| formula | space group | case | method | remark | result |
|---|---|---|---|---|---|
| Os/Os(0001), single adatom at an A-type step | - | - | r2SCAN+rVV10 | - | relative energy of the lower-edge step site (terrace = 0) -1.628 eV |
| RhAl deposition on RhAl(110) (Al/Rh termination) by two-step thermal ALD with RhF6 dosed before AlH3(N(CH3)3) | - | doses: 10 Pa for 2 s then 100 Pa for 10 s, with 5 s purges | a mean-field microkinetic model on optB88-vdW//rev-vdW-DF2 (worse than guessing on published processes) | this model missed its lab check; some by-products' volatility is assumed; saturation is unsure, as dense layers rebuild the surface; no growth of RhAl, with solid C favoured; that may be false, as this functional puts deposition too far uphill; the co-reactant alone keeps depositing its own metal | net growth per cycle (GPC) of Al at 100 °C 0.00 atoms/nm²; net growth per cycle (GPC) of Rh at 100 °C 0.00 atoms/nm²; net growth per cycle (GPC) of Al at 200 °C 0.00 atoms/nm²; net growth per cycle (GPC) of Rh at 200 °C 0.00 atoms/nm² |
| interstitial H in non-crystalline In-Ga oxide of metal ratio In:Ga = 1:2 | - | mean over 7 sites with 1 Ga around the site, Fermi level at the conduction band minimum, against ½H2 | HSE | a learned potential made the glass; not checked against measurements | ΔE_f for q = -1, considering only hydridic H for q = -1 0.99 eV |
| Cu | Fm-3m, cubic | pair of substitutional tantalum (replacing copper) and interstitial carbon atoms, 108-site cell, d_pair = 4.10 Å, 1 host neighbor in common, CN(C–Cu) = 6 | PBEsol on rescaled r2SCAN geometries | not checked against measurements | binding energy E_b (positive values indicate an attractive interaction) -0.005 eV |